Compound; Symmetry; System; Functional; Result
ordered Mg0.5Cd0.25Hg0.25Te; Cm, monoclinic; +2% biaxial strain in (010), no Poisson relaxation; DFT (PBE); "⟨dNN⟩ 2.867 Å; smallest first-neighbour distance of mercury 2.905 Å; longest Hg bond length in the first coordination shell 2.928 Å"
Al4SbPS3; P-6m2, hexagonal; constrained to the Al4AsPS3 lattice; DFT (PBE); "⟨dNN⟩ 2.412 Å; mean distance d_avg of the 6 nearest atoms from the Sb site 2.725 Å"
Sn3Se2Te; I4/mmm, tetragonal; +2% biaxial strain in (100), no Poisson relaxation; DFT (PBEsol); "⟨dNN⟩ 3.015 Å; smallest first-neighbour distance of selenium 2.989 Å; longest Se bond length in the first coordination shell 3.081 Å"
Pb3Ge3Si4; Imm2, orthorhombic; constrained to the Sn3Ge3Si4 lattice; DFT (PBE); "⟨dNN⟩ 2.492 Å; mean distance d_avg of the 4 nearest atoms from the Pb site 2.740 Å"
ordered Sc0.5Al0.5N; P3m1, trigonal; constrained to the InAlN2 lattice; DFT (PBE); "⟨dNN⟩ 1.989 Å; mean distance d_avg of the 4 nearest atoms from the Sc site 2.108 Å"
PbSnSeTe; P21/m, monoclinic; +2.4% biaxial strain in (100), no Poisson relaxation; DFT (PBEsol); "⟨dNN⟩ 3.034 Å; smallest first-neighbour distance of tellurium 3.078 Å; longest Te bond length in the first coordination shell 3.380 Å"
Sn2HgPb2Te5; P4mm, tetragonal; +2% biaxial strain in (001), no Poisson relaxation; DFT (r2SCAN); "⟨dNN⟩ 3.112 Å; smallest first-neighbour distance of mercury 2.917 Å; longest Hg bond length in the first coordination shell 3.226 Å"
CuInCs2O2; C2/m, monoclinic; constrained to the Cs2AgCuO2 lattice; DFT (PBEsol); "⟨dNN⟩ 2.229 Å; mean distance d_avg of the 2 nearest atoms from the In site 2.296 Å"
Al2GaSc3N6; Amm2, orthorhombic; +2.4% biaxial strain in (100), no Poisson relaxation; DFT (r2SCAN); "⟨dNN⟩ 2.016 Å; smallest first-neighbour distance of scandium 2.094 Å; longest Sc bond length in the first coordination shell 2.274 Å"
MoZr3Hf2N6; Cm, monoclinic; -2.25% biaxial strain in (100), no Poisson relaxation; DFT (PBE); "⟨dNN⟩ 2.202 Å; smallest first-neighbour distance of hafnium 2.197 Å; longest Hf bond length in the first coordination shell 2.293 Å"
ReMoS4; -; two-dimensional structure, biaxial strain ε∥ = +2%; DFT (PBE); "⟨dNN⟩ 2.397 Å; thickness t measured between outermost atomic centres 3.152 Å; smallest first-neighbour distance of sulfur 2.384 Å; longest S bond length in the first coordination shell 2.472 Å"
VTa3O10; Pm, monoclinic; +3.6% biaxial strain in (001), no Poisson relaxation; DFT (LDA); "⟨dNN⟩ 1.845 Å; smallest first-neighbour distance of tantalum 1.821 Å; longest Ta bond length in the first coordination shell 2.218 Å"
iron(III) niobate; Cmcm, orthorhombic; constrained to the FeVO4 lattice; DFT (PBEsol); "⟨dNN⟩ 1.846 Å; mean distance d_avg of the 4 nearest atoms from the Nb site 1.846 Å"
RhRu2; C2/c, monoclinic; under uniaxial strain of +2.4% in the [001] direction, other dimensions fixed; DFT (r2SCAN); "⟨dNN⟩ 2.659 Å; smallest first-neighbour distance of ruthenium 2.659 Å; longest Ru bond length in the first coordination shell 2.727 Å"
SnTiPb2O6; P4/mmm, tetragonal; constrained to the Ba2TiSnO6 lattice; DFT (r2SCAN); "⟨dNN⟩ 2.167 Å; mean distance d_avg of the 12 nearest atoms from the Pb site 2.877 Å"
Zn2MnLa; P4/mmm, tetragonal; under uniaxial strain of -3% in the [100] direction, other dimensions fixed; DFT (PBEsol); "⟨dNN⟩ 2.718 Å; smallest first-neighbour distance of lanthanum 3.101 Å; longest La bond length in the first coordination shell 3.585 Å"
titanium dioxide; Pnma, orthorhombic; +1.5% shear, axes [100] and [001]; DFT (PBEsol); "⟨dNN⟩ 1.824 Å; smallest first-neighbour distance of oxygen 1.768 Å; longest O bond length in the first coordination shell 1.977 Å"
WPO5; Pnma, orthorhombic; +1% biaxial strain in (001), no Poisson relaxation; DFT (PBEsol); "⟨dNN⟩ 1.632 Å; smallest first-neighbour distance of tungsten 1.871 Å; longest W bond length in the first coordination shell 2.024 Å"
CoVSe4; Cmmm; on the lattice of CoVS4; DFT (LDA); "⟨dNN⟩ 2.195 Å; mean distance d_avg of the 3 nearest atoms from the Se site 2.235 Å"
FeTlCs2F6; Fm-3m, cubic; +1.12% shear, axes [110] and [001]; DFT (LDA); "⟨dNN⟩ 2.236 Å; smallest first-neighbour distance of iron 1.923 Å; longest Fe bond length in the first coordination shell 1.923 Å"
SrSnO3; P4/mmm; on the lattice of SrRuO3; DFT (PBE); "⟨dNN⟩ 2.142 Å; mean distance d_avg of the 6 nearest atoms from the Sn site 1.984 Å"
W3Fe5; Im-3m, cubic; -; DFT (PBE); "⟨dNN⟩ 2.574 Å; lattice constant a 5.944 Å; mean distance d_avg of the 8 nearest atoms from the Fe site 2.574 Å"
PtCoSi2; P21, monoclinic; +2.25% biaxial strain in (010), no Poisson relaxation; DFT (PBEsol); "⟨dNN⟩ 2.379 Å; smallest first-neighbour distance of silicon 2.332 Å; longest Si bond length in the first coordination shell 3.159 Å"
Al8Co3Ni5; Pmmm, orthorhombic; constrained to the Ru5Co3Al8 lattice; DFT (PBEsol); "⟨dNN⟩ 2.525 Å; mean distance between the Ni site and its first-shell neighbors 2.632 Å"
AlCs3O3; P21/c, monoclinic; +1.5% shear, axes [100] and [010]; DFT (PBEsol); "⟨dNN⟩ 2.243 Å; smallest first-neighbour distance of aluminum 1.759 Å; longest Al bond length in the first coordination shell 1.843 Å"
diplatinum silicide; Pnma, orthorhombic; constrained to the Ni2Si lattice; DFT (PBEsol); "⟨dNN⟩ 2.270 Å; mean distance d_avg of the 13 nearest atoms from the Pt site 2.528 Å"
TiSnS4; Imma; +1.8% shear strain between [010] and [001]; DFT (PBEsol); "⟨dNN⟩ 2.454 Å; smallest first-neighbour distance of tin 2.543 Å; longest Sn bond length in the first coordination shell 2.616 Å"
VBiS4; P2/m, monoclinic; constrained to the BiVSe4 lattice; PBE+D3(BJ); "⟨dNN⟩ 2.456 Å; mean distance between the S site and its first-shell neighbors 2.413 Å"
Pd3Au3Sn2; Amm2; on the lattice of Co3Au3Sn2; DFT (PBEsol); "⟨dNN⟩ 2.646 Å; mean distance between the Pd site and its first-shell neighbors 2.736 Å"
HfPbNP; -; two-dimensional structure, biaxial strain ε∥ = +1.5%; DFT (PBE); "⟨dNN⟩ 2.420 Å; thickness t measured between outermost atomic centres 4.208 Å; smallest first-neighbour distance of phosphorus 2.708 Å; longest P bond length in the first coordination shell 2.851 Å"
beta-silicon nitride; P63/m, hexagonal; under uniaxial strain of +2% in the [0001] direction, other dimensions fixed; DFT (PBEsol); "⟨dNN⟩ 1.742 Å; smallest first-neighbour distance of nitrogen 1.739 Å; longest N bond length in the first coordination shell 1.758 Å"
ordered W0.5Mo0.5STe; P-6m2, hexagonal; +1% biaxial strain in (10-10), no Poisson relaxation; rev-vdW-DF2; "⟨dNN⟩ 2.583 Å; smallest first-neighbour distance of tungsten 2.714 Å; longest W bond length in the first coordination shell 2.719 Å"